First-principles data

ordered PtSe1.8Te0.2 [Cm], 2D form, 1 layer thick
functional: BEEF-vdW
remark: doubtful
ionization energy: 5.72 eV

TaMo3Se6Te2 [Cm], neutral Te-on-Mo antisite (TeMo) (site 1 of 3), 24 atoms/cell
functional: rVV10
remark: doubtful: the average over energy may be far from the value at the Fermi level itself, and can even change the other way
N(E) within ~0.4 eV of EF: 0.292 states/eV per atom